DFT-PBEsol gives perovskite-type LaYO3 (Pnma cell relaxed at zero pressure then held fixed, pseudocubic frame with a ≤ b ≤ c, single-domain state at 0 K) (remark: a very soft mode makes the permittivity uncertain along one axis) a static relative permittivity ε_r (lowest principal value) of 30.2, a second-largest eigenvalue of the total (electronic + ionic) dielectric tensor of 33.2 and a largest principal component of the total (electronic + ionic) static dielectric tensor of 64.6.
r2SCAN-D4/SMD//B3LYP-D4 predicts that the aqueous reaction HF + H16Si10 (SMILES [SiH2]1[SiH]2[SiH2][SiH]3[SiH2][SiH]1[SiH2][SiH]([SiH2]2)[SiH2]3) → H17FSi10 (SMILES F[SiH2][SiH]1[SiH2][SiH]2[SiH2][SiH2][SiH2][SiH]([SiH2]1)[SiH2]2) (undissociated solutes at 1 mol L⁻¹ in pure water, no explicit solvent molecules) (remark: checked against only a few measurements; the continuum hydrates HF too weakly) has a ΔG_rxn at 25 °C of -58.3 kJ mol⁻¹.
transition-state theory on r2SCAN+rVV10 predicts that the reaction C6H15OSi* + H* → C6H16OSi at a full inhibitor layer of butyl(dimethylamino)dimethylsilane (bound by SiMe2(nBu)(NMe2) + H* → SiC6H15* + C2H7N; 2.5 per nm²) on a-HfO2 (6.7 OH/nm²) (1.19 nm² supercell) (remark: this method missed its lab check on layers' densities and losses; crowded by its periodic images; one patch of a glass that a learned potential made; other bonds change too; the loss may only thin the layer) has a log10 of the net rate per site in s⁻¹ at 150 °C, ignoring competing reactions of 0.9, a log10 of the net rate per site in s⁻¹ at 250 °C, ignoring competing reactions of 4.7, a log10 of the net rate per site in s⁻¹ at 350 °C, ignoring competing reactions of 7.3 and a log10 of the net rate per site in s⁻¹ at 450 °C, ignoring competing reactions of 9.1.
ωB97M-V//ωB97X-D3(BJ) predicts that the gas-phase electron-impact dissociative ionization InCl2(OSiH3) + e⁻ → SiH3O⁺ (rearranged) + InCl2 + 2e⁻ (remark: not checked against measurements) has a thermochemical onset at 0 K of 9.78 eV.
PBEsol ΔSCF on HSE06 geometries predicts that an O atom (bonded to 2 Si at 1.61 to 1.64 Å with an angle of 166°; 1.6 Å from the defect's centre; 0.3 Å into the amorphous SiO2 from the interface) at a Si dangling bond (backed by two Si and one O) (charge 0; spin moment 1 μB; 0.8 Å into the Si from the interface) in a stack of Si(001)–SiO2 interface model 3 (remark: atoms' shifts narrowly missed their lab check; one small model of the interface) has an O 1s initial-state shift with respect to the average binding energy in the interior of the amorphous SiO2 without the defect of 0.13 eV and a final-state contribution to the O 1s core-level shift relative to the mean line inside defect-free amorphous SiO2 of -1.16 eV.
HSE06-D3(BJ)//r2SCAN+rVV10 with a CCSD(T) cluster correction gives the etch step (*O)3Si(NH2) + H2O(g) → (*O)2Si(NH2)(OH) + *OH (H2O breaking the Si-O back bond) on (101) surface of α-cristobalite SiO2 with a single-silanol density of 4.9 nm⁻² (1.63 nm² surface cell) (remark: not checked against measurements) a pre-reaction adsorption energy (negative = favorable) of -0.52 eV and a relative energy of the product (separated reactants = 0) of 0.60 eV.
B2GP-PLYP-D3(BJ)//ωB97X-D3(BJ) predicts that the gas-phase ion-pair formation e⁻ + SiMe(NH2)3 → Si(NH2)3⁺ + CH3⁻ + e⁻ (remark: not checked against measurements) has a thermochemical onset at 0 K of 9.28 eV.
transition-state theory on r2SCAN+rVV10 gives tricarbonyl(trimethylenemethane)ruthenium adsorbed on a full inhibitor layer of ethanol (bound by EtOH → C2H5O* + ½ H2; 4.2 per nm²) on bare Pt(111) (1.67 nm² cell, gas at 10 Pa) (remark: not checked against measurements; the reference layer relaxed to a lower form; with estimated vibrations) a log10 θ_mol,eq (fractional, non-reactive) at 250 °C of -9.5.
DFT-PBEsol gives Al2O3 (R-3c) (α-Al2O3 structure type, biaxial tension, ε_xx = ε_yy, σ_zz = 0, z ⊥ (11-20)) (remark: not checked against measurements; in r2SCAN an instability sets in before the peak) a theoretical biaxial strength at the first true-stress peak of 31.7 GPa and a biaxial engineering strain at peak stress of 12 %.
a collision-limit estimate on ωB97M-V//PBE0-D3(BJ) gives the gas-phase reaction GeCpMe3 → GeCpMe2 + Me (remark: not checked against measurements) a log10 k_∞ (s⁻¹), upper bound, 200 °C of -18.0, a log10 k_∞ (s⁻¹), upper bound, 300 °C of -11.6 and a log10 k_∞ (s⁻¹), upper bound, 400 °C of -7.1.
harmonic transition-state theory on optB88-vdW//rev-vdW-DF2 predicts that the dissociation step *Rh(CO)4 → *Rh(CO)3 + *CO on O/Rh(111) with 4.0 O atoms per nm² already on the surface (surface cell area 1.01 nm²) (remark: the same calculation in rev-vdW-DF2 missed its lab check on clean surfaces' barriers; a ligand is bound by another atom than usual; the layer rearranges into a higher form than its reference, and a lower one may exist; the search may have missed a lower arrangement of the layer) has a log₁₀ of the forward rate constant k_f (s⁻¹) at 200 °C of 11.7, a log₁₀ of the forward rate constant k_f (s⁻¹) at 300 °C of 11.9 and a log₁₀ of the forward rate constant k_f (s⁻¹) at 400 °C of 12.0.
TASK on r2SCAN geometries gives InGaZnO4 (R3m) with Tl on 25% of the In sites (3.1×10²¹ cm⁻³) (crystal with Ga and Zn in separate layers, periodic array of neutral dopants, at the undoped r2SCAN lattice, no spin-orbit coupling) (remark: the same calculation in HSE06 missed its lab check) a calculated doped-minus-undoped band gap difference using the host-like band edges of -0.427 eV.